180° ferroelectric domain wall parallel to (010) in the polar orthorhombic (Pca2_1) phase of ZrO2, with the tetragonal pattern reversed and the polar layers in register, which is locally Pbca, strained across the polar axis by 0% along a and +3% along b
functional: r2SCAN+rVV10
remark: not checked against measurements
calculated VBM–CBM gap (of a single domain, on the supercell's k-mesh): 4.3 eV
calculated VBM–CBM gap (with the walls, on the supercell's k-mesh): 4.2 eV
VBM shift relative to a single domain: -0.01 eV
ΔEc relative to a single domain: -0.13 eV

bare Cu(111), RuO4 adsorbed on a full inhibitor layer of pyrrole (bound by pyrrole → C4H4N* + ½ H2; 4.0 per nm²), less one molecule per cell,, 1.48 nm² cell, gas at 10 Pa
functional: transition-state theory on r2SCAN+rVV10
remark: not checked against measurements; with estimated vibrations
log10 θeq of the intact molecule at 250 °C, neglecting reactions: 0.0